DFT results

Task: estimate the B3LYP-D4/C-PCM result for the second intermediate in the aqueous cleavage of the Ge-Ge bond of GeH(OH)2-GeH3 (a cluster model of germanium) by HF2⁻ (3 further explicit waters, etchant at 1 mol/L, associative path; at this point: with the bond broken and a new group on the center).
Answer: Ge–Ge distance to the leaving group 4.113 Å, length of the new Ge-F bond 1.773 Å and angle between the newly formed bond and the leaving-group bond 151 degrees

Q: What does B3LYP-D4/C-PCM give for the third transition state in the aqueous cleavage of the Ge-Ge bond of Ge(SiH3)2(OH)-GeH3 (a cluster model of SiGe) by OH⁻ (3 further explicit waters, etchant at 1 mol/L, associative path; at this point: H transfer)?
A: The Ge–Ge distance to the leaving group is 4.133 Å and the imaginary-mode frequency νi (magnitude) is 1337 cm⁻¹.